Computed values

We ran TM on IrNi₄Zn₅ (P4/mmm) and found that its density of states N(E) averaged over approximately EF ± 0.2 eV is 0.423 states/eV per atom. When CaNbP₂ (R-3m) is calculated with MS0 (remark: doubtful: it includes the strain energy of another functional's geometry), the formation energy per atom is -0.9 eV/atom. When CaHOAt (C2/m) is calculated with HSE03, the elastic-constant Debye temperature TD is 152.6 K. When Hf₃TiCN₃ (Pmm2) is calculated with PET-OMAD-S (machine-learned potential), the frequency of the lowest Γ-point optical mode (negative values denote imaginary frequencies) is 118.8 cm-1. When CaMg₂Te₃ (Immm) is calculated with MACE-MPA-0 (machine-learned potential), the bulk modulus B is 41 GPa. When SbGa₃Se₄TeS (Cm) is calculated with HSE06, the formation energy per atom is -0.5 eV/atom. We ran GLLB-SC on CaS₂ (I4/mcm) and found that its hole effective mass (harmonic mean over directions) is 0.532 mₑ. We ran r2SCAN-L on 2H-TaS2 (P63/mmc) (-1.5% uniaxial strain along [1-100]) and found that its density of states N(E) averaged over approximately EF ± 0.2 eV is 0.784 states/eV per atom. When ordered LiCl₀.₅I₀.₅ (I-42d) (+3% isotropic strain within the (001) plane) is calculated with vdW-DF3-opt1, the calculated energy gap is 4.3 eV. We ran PBEsol+U on BeZn₂CdSe₄ (P-42m) and found that its hole effective mass (harmonic mean over directions) is 0.272 mₑ. When Sr2SeH2 (I4/mmm) is calculated with optB88-vdW, the calculated energy gap is 2.3 eV. When SrSiF₆ (R-3) is calculated with r2SCAN+D3(BJ)-ATM (remark: without LO-TO splitting), the ω_max(Γ) is 727 cm-1. When ordered Ga₀.₆Al₀.₄As₀.₈Sb₀.₂ (Cm) is calculated with r2SCAN, the calculated lowest direct band-gap energy E_dir is 1.205 eV. We ran HSE06 on ScMo5 (Cmmm) and found that its frequency of the lowest Γ-point optical mode (negative values denote imaginary frequencies) is 177.3 cm-1. We ran optB88-vdW on TiSnPtSe6 (P312) (at 1.5 GPa) and found that its atomic volume is 24 Å3/atom. When GaB₂Sb₃ (P3m1) is calculated with HSE06, the atomic volume is 21 Å3/atom.